Simulation summary

compound; space group; system; functional; remark; isotropic hyperfine parameter a for ¹¹B [MHz]; axial part b of the boron-11 hyperfine tensor (where A∥ = a + 2b) [MHz]
boron nitride; F-43m; pair made of a C atom occupying a B lattice site and a Si atom occupying a B lattice site, charge +1, spin 1/2, about Cs symmetry, nucleus: B with 4 N at 1.54 to 1.57 Å, 2.32 Å from the atom with the most spin; r²SCAN on HSE06 geometries; "this charge is never the stable one; in a test radical the isotropic part was over 25% off the all-electron value"; 19.4; 1.37